Crystal	Symmetry	Case	Method	Remark	Result
gaseous Sb(OH)2	-	name: dihydroxoantimony	binary-encounter-Bethe (BEB) theory on Hartree-Fock orbitals with an ωB97M-V threshold	not checked against measurements	total electron-impact ionization cross section at 50 eV 7.09 Å²; total electron-impact ionization cross section at 70 eV 7.53 Å²; total electron-impact ionization cross section at 100 eV 7.39 Å²; total electron-impact ionization cross section at 200 eV 5.97 Å²; total electron-impact ionization cross section at 500 eV 3.56 Å²; total electron-impact ionization cross section at 1000 eV 2.18 Å²
isolated neutral He–Pd atom pair	-	lowest state found, E(AB) − E(A) − E(B)	scalar-relativistic MP2	not checked against measurements	interaction energy (0.3 Å apart) 811.7 eV; interaction energy (0.35 Å apart) 562.3 eV; interaction energy (0.4 Å apart) 394.9 eV; interaction energy (0.45 Å apart) 281.6 eV; interaction energy (0.5 Å apart) 204.1 eV; interaction energy (0.6 Å apart) 112.4 eV
ZrSi2	Cmcm	stoichiometric crystal	RPBE + transition-state theory with r2SCAN vibrations	the same calculation in r2SCAN missed its lab check on diffusion in compounds; a lower path may exist	Arrhenius activation energy at 300 °C of the net-transport (not tracer) diffusivity of Zr (along c) 4.33 eV; log10 of the net-transport (not tracer) diffusivity of Zr in cm²/s at 100 °C (along c) -57.8; log10 of the net-transport (not tracer) diffusivity of Zr in cm²/s at 300 °C (along c) -37.4; log10 of the net-transport (not tracer) diffusivity of Zr in cm²/s at 400 °C (along c) -31.8
underdense amorphous InGaZnO4 of density 5.24 g/cm³	-	O atom (bonded to 1 In and 2 Ga; 2.79 Å from the defect) at an O vacancy holding two H (charge +2; as one H on metal and a hydroxyl; the missing O was bonded to 2 In and 1 Ga; nearest metals Ga at 1.8 Å, In at 2.3 Å, In at 2.4 Å, Ga at 3.2 Å and In at 3.4 Å)	HSE06 on r2SCAN geometries	such values missed their lab check; a learned potential made the glass	quadrupole coupling C_Q of ¹⁷O 5.26 MHz
a shorted capacitor of polar (Pca21) Hf0.5Zr0.5O2 (001) between W(110) electrodes	-	8 cation planes thick, ordered alloy, bcc W strained to fit the film, abrupt single-domain model, polarization counted from cubic fluorite, with 1/2 N added for each outermost cation at its top interface, polarized away from the top interface	RPBE on r2SCAN+rVV10 geometries	the same calculation in HSE06 missed its lab check	electron barrier (interface that the polarization points away from) 1.60 eV; electron barrier (interface that the polarization points toward) 1.70 eV; hole barrier (interface that the polarization points away from) 2.57 eV; hole barrier (interface that the polarization points toward) 2.46 eV
clean TiN(100)	-	tricarbonyl(trimethylenemethane)ruthenium adsorbed on a full inhibitor layer of pyrrole (bound by pyrrole → C4H4N* + ½ H2; 3.9 per nm²), 10 Pa gas pressure, 1.78 nm² cell	transition-state theory on r2SCAN+rVV10	not checked against measurements; with estimated vibrations	log10 of the equilibrium fractional coverage by the intact molecule, ignoring reactions (250 °C) -5.0
diamond cubic Si	Fd-3m	interstitial C next to interstitial O, charge 0, Cs symmetry, local vibrational mode: the 3rd highest of 5	r2SCAN	-	harmonic wavenumber 744 cm-1; harmonic wavenumber (64-site cell, one k-point) 749 cm-1; harmonic wavenumber (¹⁸O in place of ¹⁶O at the defect's O) 709 cm-1
tetragonal LuZnSn2	P4/nmm	r2SCAN lattice parameters and atomic positions	r2SCAN + spin-orbit coupling	-	ballistic conductance per area (across the (001) plane) 0.399 ×10¹⁵ S/m²; ballistic conductance per area (across the (100) plane) 0.545 ×10¹⁵ S/m²; ballistic conductance per area (across the (110) plane) 0.510 ×10¹⁵ S/m²; ballistic conductance per area (across the (101) plane) 0.527 ×10¹⁵ S/m²; ballistic conductance per area (across the (111) plane) 0.503 ×10¹⁵ S/m²
amorphous indium gallium zinc oxide with an atomic ratio of In:Ga:Zn = 1:3:6	-	O atom (neighbours Ga at 1.90 Å (which has 3 O), Zn at 1.96 Å (3 O), Zn at 2.02 Å (4 O), In at 2.31 Å (6 O); 2.3 Å from the defect) at an O vacancy holding one H (charge 0; as H on metal; the missing O was bonded to 2 In, 1 Ga and 1 Zn; nearest metals In at 1.9 Å, Zn at 2.0 Å, Ga at 2.6 Å, In at 2.6 Å and Zn at 3.0 Å)	r2SCAN	a learned potential made the glass; this form is never the stable one in HSE06	net s spin on the atom (in its PAW sphere) 0.006 electrons; net p spin on the atom (in its PAW sphere) 0.057 electrons
the reaction SiF2I2* → SiF2I* + I* on Si-terminated C54-TiSi2(111)	-	-	RPBE//rev-vdW-DF2	the reactant is unbound in this method, so this means little	activation barrier from the adsorbed reactant 0.37 eV
the second intermediate in the aqueous cleavage of the Ge-Ge bond of Ge(GeH3)(OH)2-GeH3 (a cluster model of germanium) by NH2O⁻	-	3 further explicit waters, etchant at 1 mol/L, associative path; at this point: with the bond broken and a new group on the center	ωB97M-V/SMD//B3LYP-D4	-	intrinsic atomic orbital charge on the central Ge 1.34 e; intrinsic atomic orbital charge on the leaving Ge -0.40 e
amorphous HfO2 film surface with an areal OH density of 6.7/nm²	-	reaction O-H* + TiCl4 → O-TiCl3* + HCl, 10 Pa gas pressure, 1.19 nm² cell	transition-state theory on HSE06-D3(BJ)//r2SCAN+rVV10	r2SCAN+rVV10 missed its lab check on sticking probabilities; includes a surface proton's move; one patch of a glass that a learned potential made; the adsorbed molecule has a nearly broken bond	log10 of the net rate per site in s⁻¹, ignoring competing reactions (150 °C) 3.6; log10 of the net rate per site in s⁻¹, ignoring competing reactions (250 °C) 4.2; log10 of the net rate per site in s⁻¹, ignoring competing reactions (350 °C) 4.2; log10 of the net rate per site in s⁻¹, ignoring competing reactions (450 °C) 4.2